cubic TmN (space group Fm-3m, No. 225), at a temperature of 300 K
functional: r²SCAN
frequency at 50% cumulative lattice thermal conductivity for 100 nm grains: 129 cm-1
frequency at 90% cumulative lattice thermal conductivity for 100 nm grains: 362 cm-1

monoclinic TaMn<sub>2</sub>S<sub>6</sub> (space group C2/m, No. 12)
functional: r2SCAN+rVV10
root-mean-square displacement of Mn along one axis at 298 K: 0.106 Å
root-mean-square displacement of Ta along one axis at 298 K: 0.121 Å
root-mean-square displacement of S along one axis at 298 K: 0.109 Å